Crystal; Method; Result
TaNi3 deposited on SiGe (110); DFT-r2SCAN; γ_int 0.18 J/m2
interface between silver and niobium; DFT-r2SCAN; "γ_int 0.723 J/m2; work of separation W_sep 2.399 J/m2"
platinum monogermanide deposited on gallium nitride (10-10); DFT-r2SCAN; γ_int 1.47 J/m2
PtGa2 deposited on β-Ga2O3 (001); DFT-r2SCAN; γ_int 1.26 J/m2
Y5Sn3 on ZnO(0001); DFT-r2SCAN; γ_int -3.32 J/m2
Pt7Cu on 4H-SiC(000-1); DFT-r2SCAN; γ_int -0.68 J/m2
pentatantalum trisilicide deposited on silicon (111); DFT-r2SCAN; γ_int 1.37 J/m2
LaPt5 deposited on zinc telluride (001); DFT-r2SCAN; γ_int 0.46 J/m2
Pd2As on GaN(000-1); DFT-r2SCAN; γ_int 1.76 J/m2
Y5Si3 deposited on silicon (100), with As segregated at the interface; DFT-r2SCAN; γ_int -0.04 J/m2
calcium monosilicide deposited on zinc sulfide (001); DFT-r2SCAN; γ_int -1.60 J/m2
titanium trialuminide deposited on H-terminated diamond (111); DFT-r2SCAN; γ_int 0.66 J/m2